At the r2SCAN+rVV10 level, CdICl in P2_1/m shows a CBM effective mass of 0.34 m_0.

At the r2SCAN+rVV10 level, Ra3SeS2 in P-3m1 shows a CBM effective mass of 0.45 m_0.

At the r²SCAN level, Cm4Zr3TiO14 in R-3m shows a CBM effective mass of 1.60 m_0.

At the r2SCAN+rVV10 level, AlSrSb2 in C2/c shows a CBM effective mass of 0.36 m_0.

At the r2SCAN+U level, SrNi3Ti4O12 in Im-3 shows a CBM effective mass of 1.10 m_0.

According to r²SCAN, SnKCsO3 in C2/c has a CBM effective mass of 0.45 m_0.

According to r2SCAN+rVV10, ThCaRb2S4 in P2/m has a CBM effective mass of 0.79 m_0.

According to r2SCAN+rVV10, AsF5 in I4/m has a CBM effective mass of 0.98 m_0.

According to r2SCAN+rVV10, C11H15N3O3 in P2_1 has a CBM effective mass of 11.00 m_0.

According to r2SCAN+U, V2(PO4)3 in P21/c has a CBM effective mass of 15.00 m_0.

At the r²SCAN level, Sn2CaRa3O6 in P-3m1 shows a CBM effective mass of 0.63 m_0.

According to r2SCAN+rVV10, LiNa2PSe4 in I-4 has a CBM effective mass of 0.71 m_0.

According to r²SCAN, PrSbO4 in P2_1/c has a CBM effective mass of 0.58 m_0.

According to r2SCAN+rVV10, KAgCl2 in P21/c has a CBM effective mass of 0.48 m_0.

According to r2SCAN+rVV10, RbGeAs in R3m has a CBM effective mass of 0.14 m_0.

According to r²SCAN, PtAgF5 in C2/c has a CBM effective mass of 1.50 m_0.

According to r2SCAN+U+rVV10, MnNa5I8 in Cmmm has a CBM effective mass of 5.00 m_0.

At the r2SCAN+rVV10 level, C19H12CoN4O4 in Cc shows a CBM effective mass of 3.70 m_0.

According to r²SCAN, KSeF5 in Pnma has a CBM effective mass of 1.20 m_0.

At the r2SCAN+rVV10 level, C10H8Dy2N4O14S in C2/c shows a CBM effective mass of 6.80 m_0.

At the r²SCAN level, UCe3N6 in R-3 shows a CBM effective mass of 46.00 m_0.

According to r²SCAN, GaCoVLi in F-43m has a CBM effective mass of 0.77 m_0.

At the r²SCAN level, Y3SbO7 in P-1 shows a CBM effective mass of 0.67 m_0.

According to r2SCAN+rVV10, GaSc3Te6 in Cmc2_1 has a CBM effective mass of 0.79 m_0.